Calculated properties

crystal; space group; case; theory; remark; result
In₃Te₄; R3̄m; Re substituting for In (site 2 of 2), 1 in 12; rVV10; doubtful: the cell isn't fully relaxed; density of states within about 0.4 eV of the Fermi level 0.426 states/eV per atom
Nb₄SiC₂; Cmcm; In substituting for Si, 1 in 6; DFT (r2SCAN); -; density of states within about 0.4 eV of the Fermi level 0.392 states/eV per atom
FeIrO₄; I4₁md; Ga substituting for Fe, 1 in 4; vdW-DF-cx; -; "density of states within about 0.4 eV of the Fermi level 0.525 states/eV per atom; spin polarisation near the Fermi level -13.70 %; net spin moment of the cell 1.227 μB; largest spin moment on one atom 1.309 μB"
Ta₂IrAl₃; P6₃/mmc; neutral Ir-on-Al antisite defect, 36-atom cell; hybrid DFT (HSE06); -; density of states within about 0.4 eV of the Fermi level 0.438 states/eV per atom
Hf₂Ti₂P₅; C2/m; -; rVV10; -; density of states within about 0.4 eV of the Fermi level 0.404 states/eV per atom
Y₂CuAl₇; P4mm; -; vdW-DF-cx; -; density of states within about 0.4 eV of the Fermi level 0.376 states/eV per atom
SrMg₆Al₂; P4/mmm; neutral Mg vacancy (site 1 of 3), 72-atom cell; DFT (r2SCAN); -; density of states within about 0.4 eV of the Fermi level 0.419 states/eV per atom
alpha-Sr₂VO₄; I4/mmm; Ca substituting for Sr, 1 in 10; DFT (r2SCAN); -; "density of states within about 0.4 eV of the Fermi level 0.253 states/eV per atom; spin polarisation near the Fermi level 94.47 %; net spin moment of the cell 4.997 μB; largest spin moment on one atom 0.993 μB"
Pt3In4; R-3m; Ga substituting for In (7-fold site), 1 in 16; DFT (r2SCAN); -; density of states within about 0.4 eV of the Fermi level 0.389 states/eV per atom
MoIr3; P63/mmc; Cu substituting for Mo, 1 in 6; DFT (r2SCAN); -; density of states within about 0.4 eV of the Fermi level 0.575 states/eV per atom
Pu₃Al; P4mm; -; DFT (r2SCAN); -; "density of states within about 0.4 eV of the Fermi level 1.718 states/eV per atom; largest spin moment on one atom 4.571 μB"
Hf₂SnSe₄Te₂; P3m1; Ta substituting for Hf (next to 6 Se), 1 in 8; DFT (r2SCAN); -; density of states within about 0.4 eV of the Fermi level 0.257 states/eV per atom
HfPd₅Al; P4/mmm; -; DFT (r2SCAN); -; density of states within about 0.4 eV of the Fermi level 0.188 states/eV per atom
Zr₈C₅N₃; R3̄m; S substituting for C (site 2 of 3), 1 in 10; DFT (r2SCAN); -; density of states within about 0.4 eV of the Fermi level 0.253 states/eV per atom
Sc₃Fe₂Co₇; R3̄m; Cu substituting for Fe, 1 in 6; DFT (r2SCAN); -; "density of states within about 0.4 eV of the Fermi level 0.827 states/eV per atom; spin polarisation near the Fermi level -55.87 %; net spin moment of the cell 38.22 μB; largest spin moment on one atom 2.682 μB"
HfNb₃V₂N₆; P3m1; Pb substituting for Hf, 1 in 4; hybrid DFT (HSE06); -; density of states within about 0.4 eV of the Fermi level 0.221 states/eV per atom
Y₅Ir₄In; P4/mmm; neutral Ir vacancy (8-fold site), 40-atom cell; DFT (PBEsol); -; density of states within about 0.4 eV of the Fermi level 0.531 states/eV per atom
MnFe3Co3; Fmm2; -; DFT (r2SCAN); -; "density of states within about 0.4 eV of the Fermi level 0.570 states/eV per atom; spin polarisation near the Fermi level -43.45 %; largest spin moment on one atom 3.329 μB"
ordered Mg₀.₈Zn₀.₂Rh; P4/mmm; -; HISS; -; density of states within about 0.4 eV of the Fermi level 0.336 states/eV per atom
Au₉Ga₂Bi; P6/mmm; -; DFT (PBEsol); -; density of states within about 0.4 eV of the Fermi level 0.296 states/eV per atom
CaRh₂Ge₂; I4/mmm; neutral Ca vacancy, 25-atom cell; hybrid DFT (HSE06); -; density of states within about 0.4 eV of the Fermi level 0.267 states/eV per atom
CaNiCu₄; P6̄m2; Mg substituting for Ca, 25% Mg; DFT (PBEsol); -; density of states within about 0.4 eV of the Fermi level 0.386 states/eV per atom
Y₃Ru₂Al₉; Immm; neutral Y vacancy (17-fold site), 42-atom cell; sX-LDA; -; density of states within about 0.4 eV of the Fermi level 0.420 states/eV per atom
Ti₆NbBi; Amm2; neutral interstitial He, 32-atom cell; OFR2; -; density of states within about 0.4 eV of the Fermi level 1.173 states/eV per atom
MgLaRhSi2; I-4m2; Ge substituting for Si, 1 in 10; hybrid DFT (HSE06); -; density of states within about 0.4 eV of the Fermi level 0.336 states/eV per atom
TiTa₂Nb₂C₄; Cm; -; OFR2; -; density of states within about 0.4 eV of the Fermi level 0.412 states/eV per atom
Ba₂TiRuO₆; P4/mmm; neutral O self-interstitial, 30-atom cell; DFT (PBEsol); doubtful: the cells may be in different spin or electronic states, so their differences needn't come from the stated change; "density of states within about 0.4 eV of the Fermi level 0.310 states/eV per atom; net spin moment of the cell 0.128 μB; largest spin moment on one atom 0.835 μB"
Mo₃Al₈; C2/m; Ti substituting for Mo (12-fold site), 1 in 9; hybrid DFT (HSE06); doubtful: the cell isn't fully relaxed; density of states within about 0.4 eV of the Fermi level 0.252 states/eV per atom
TiAl₃; C2/m; Sc substituting for Ti, 1 in 9; hybrid DFT (HSE06); -; density of states within about 0.4 eV of the Fermi level 0.375 states/eV per atom
Hf₂WSi₃C₆; P3m1; Ge substituting for Si (site 2 of 3), 1 in 9; DFT (r2SCAN); -; density of states within about 0.4 eV of the Fermi level 0.190 states/eV per atom
Hf4ZnInN2; P-6m2; neutral N vacancy, 32-atom cell; DFT-LDA; -; density of states within about 0.4 eV of the Fermi level 0.453 states/eV per atom
NbIr2; I41/amd; -; OFR2; -; density of states within about 0.4 eV of the Fermi level 0.600 states/eV per atom